DFT results

[PBEsol] trigonal Mg4 S7 Se1 Zn4 (P3m1) (remark: without LO-TO splitting): highest phonon wavenumber at q = 0 (without LO–TO splitting) = 406 cm^-1
[PBEsol] hexagonal B2 S1 Sb1 Zr4 (P-6m2) (remark: without LO-TO splitting): highest phonon wavenumber at q = 0 (without LO–TO splitting) = 550 cm^-1
[HISS] Na3MnCl5 (I4/mcm) (remark: without LO-TO splitting): highest phonon wavenumber at q = 0 (without LO–TO splitting) = 329 cm^-1
[SevenNet-l3i5 (machine-learned potential)] Cu6PNbS8 (P-4m2) (remark: without LO-TO splitting): highest phonon wavenumber at q = 0 (without LO–TO splitting) = 440 cm^-1
[PET-OMAD-S (machine-learned potential)] monoclinic Al1 B1 Ga1 Sb3 (Cm) (remark: without LO-TO splitting): highest phonon wavenumber at q = 0 (without LO–TO splitting) = 530 cm^-1
[PBEsol] trigonal Ba2 Ga1 O8 Sc3 (P3) (remark: without LO-TO splitting): highest phonon wavenumber at q = 0 (without LO–TO splitting) = 875 cm^-1
[EAM (force field)] hexagonal Co4 Fe1 Pd1 (P6/mmm) (remark: without LO-TO splitting): highest phonon wavenumber at q = 0 (without LO–TO splitting) = 294 cm^-1
[PET-MAD-S 1.6 (machine-learned potential)] rhombohedral Ge3 Si10 Sn1 (R3m) (remark: without LO-TO splitting): highest phonon wavenumber at q = 0 (without LO–TO splitting) = 496 cm^-1
[PBEsol] monoclinic Li2 S4 Sc1 Y1 (P2/m) (remark: without LO-TO splitting): highest phonon wavenumber at q = 0 (without LO–TO splitting) = 339 cm^-1
[PBEsol] hexagonal Co7 Mo1 (P-6m2) (remark: without LO-TO splitting): highest phonon wavenumber at q = 0 (without LO–TO splitting) = 299 cm^-1
[EAM (force field)] tetragonal Co1 Pd1 Pt2 (P4/mmm) (remark: without LO-TO splitting): highest phonon wavenumber at q = 0 (without LO–TO splitting) = 242 cm^-1
[PBEsol] tetragonal Co4 Fe1 Sn1 Zn2 (P4/mmm) (remark: without LO-TO splitting): highest phonon wavenumber at q = 0 (without LO–TO splitting) = 292 cm^-1
[PET-OMat-S (machine-learned potential)] orthorhombic Fe3 Ga3 Hf1 Rh3 Ti2 (Imm2) (remark: without LO-TO splitting): highest phonon wavenumber at q = 0 (without LO–TO splitting) = 281 cm^-1
[PBEsol] cubic Ga1 Mn4 Nb4 Ni4 Zn3 (P-43m) (remark: without LO-TO splitting): highest phonon wavenumber at q = 0 (without LO–TO splitting) = 261 cm^-1
[PBEsol] rhombohedral In3 Rh4 Sc1 (R-3m) (remark: without LO-TO splitting): highest phonon wavenumber at q = 0 (without LO–TO splitting) = 236 cm^-1
[PBEsol] tetragonal Au1 Ti5 (P4/mmm) (remark: without LO-TO splitting): highest phonon wavenumber at q = 0 (without LO–TO splitting) = 266 cm^-1
[PET-MAD-S 1.6 (machine-learned potential)] NaInAs (C2/m) (remark: without LO-TO splitting): highest phonon wavenumber at q = 0 (without LO–TO splitting) = 206 cm^-1
[PET-OMat-S (machine-learned potential)] tetragonal Br1 Cl5 Cs2 V1 (I4mm) (remark: without LO-TO splitting): highest phonon wavenumber at q = 0 (without LO–TO splitting) = 305 cm^-1
[MACE-MPA-0 (machine-learned potential)] trigonal Bi1 La1 O3 (P-3m1) (remark: without LO-TO splitting): highest phonon wavenumber at q = 0 (without LO–TO splitting) = 504 cm^-1
[SevenNet-l3i5 (machine-learned potential)] tetragonal Al2 In1 Lu1 O6 (P4/mmm) (remark: without LO-TO splitting): highest phonon wavenumber at q = 0 (without LO–TO splitting) = 843 cm^-1
[HSE06] tetragonal Sn3 Tl5 (P4/mmm) (remark: doubtful: it relaxed to a cell whose proportions differ from the given one's by over 8%; without LO-TO splitting): highest phonon wavenumber at q = 0 (without LO–TO splitting) = 68 cm^-1
[PBEsol] cubic Be3 Hg1 S4 (P-43m) (remark: without LO-TO splitting): highest phonon wavenumber at q = 0 (without LO–TO splitting) = 555 cm^-1
[EAM (force field)] Ag7Cu (Cmmm) (remark: without LO-TO splitting): highest phonon wavenumber at q = 0 (without LO–TO splitting) = 181 cm^-1
[PET-OMat-S+D3(BJ) (machine-learned potential)] monoclinic C6H3Cl2NO2 (P2_1/m) (remark: without LO-TO splitting): highest phonon wavenumber at q = 0 (without LO–TO splitting) = 3180 cm^-1
[PET-OMat-S (machine-learned potential)] orthorhombic Al2 Ni8 P1 (Immm) (remark: without LO-TO splitting): highest phonon wavenumber at q = 0 (without LO–TO splitting) = 492 cm^-1
[HSE06] hexagonal Au1 Ga1 Zr1 (P6_3/mmc) (remark: without LO-TO splitting): highest phonon wavenumber at q = 0 (without LO–TO splitting) = 219 cm^-1
[PET-OMat-S (machine-learned potential)] Ta2W2Cu (I4/mmm) (remark: without LO-TO splitting): highest phonon wavenumber at q = 0 (without LO–TO splitting) = 190 cm^-1
[PET-OMat-S (machine-learned potential)] orthorhombic Hf2 Mo1 O8 Ti1 (C222) (remark: without LO-TO splitting): highest phonon wavenumber at q = 0 (without LO–TO splitting) = 810 cm^-1
[PET-OMat-S (machine-learned potential)] orthorhombic Pt5 Ta3 (Cmmm) (remark: without LO-TO splitting): highest phonon wavenumber at q = 0 (without LO–TO splitting) = 172 cm^-1
[EAM (force field)] orthorhombic Mo3 Ta3 W2 (Imm2) (remark: without LO-TO splitting): highest phonon wavenumber at q = 0 (without LO–TO splitting) = 241 cm^-1
[PET-MAD-S 1.6 (machine-learned potential)] tetragonal Al1 Au1 Hf2 (I4/mmm) (remark: without LO-TO splitting): highest phonon wavenumber at q = 0 (without LO–TO splitting) = 325 cm^-1
[r2SCAN+D3(BJ)] monoclinic C3H6N8O (P2_1/c), at 2 GPa (remark: without LO-TO splitting): highest phonon wavenumber at q = 0 (without LO–TO splitting) = 3447 cm^-1